compound & space group & case & functional & remark & result \\
\hline
PdV$_7$ & I4/mmm & neutral vanadium vacancy (Vac$_{V}$) (next to 2 Pd and 12 V), supercell of 32 atoms, under vanadium-rich conditions & HSE06 & doubtful: it includes the strain energy of another functional's geometry & energy of formation 3.1 eV \\
ScBaP (101) surface & P4/nmm & slab thickness = 7.8 Å & r²SCAN+SOC & - & computed bandgap 0.0 eV \\
Ga4Al4PAs7 & R3 & Ge substituting for Al (site 2 of 2), 1 in 8 & LDA & doubtful & total spin magnetic moment of the cell 0.085 μ_B; largest local spin magnetic moment μ$_{spin}$ 0.011 μ_B \\
TeOSe & P2$_1$/m & neutral O vacancy (V$_{O}$), cell size N$_{atoms}$ = 24 & SG4 & - & computed widest gap in the density of states around E$_F$ 0.795 eV; computed energy gap between occupied and unoccupied states 0.795 eV \\
Ru$_3$Co$_2$Mn & Amm2 & - & SevenNet-l3i5 (machine-learned potential) & - & enthalpy of formation 0.1 eV per atom \\
RuPdSi4 & R-3m & - & PET-MAD-S 1.6 (machine-learned potential) & - & Hill-averaged shear modulus G$_H$ 14.78 GPa; polycrystalline Young's modulus (Hill) 42.89 GPa; elastic constant C$_{11}$ 172.9 GPa; elastic constant C$_{12}$ 132.5 GPa; elastic constant C$_{13}$ 127.3 GPa; elastic constant C$_{33}$ 191.7 GPa \\
LaMg$_3$ & P6$_3$/mmc & - & vdW-DF-C09 & - & density of states N(E) averaged over approximately E$_F$ ± 0.2 eV 0.951 states/eV per atom \\
Zr$_3$Pb$_2$SrF$_{18}$ & Immm & - & r2SCAN & - & crystal density 3.489 g/cm3; mean nearest-neighbour distance 2.070 Å; unit-cell parameter a 6.304 Å; b-axis length 8.918 Å; cell parameter along the c axis 18.93 Å; mean interatomic distance between strontium and its 6 nearest neighbouring atoms 2.424 Å \\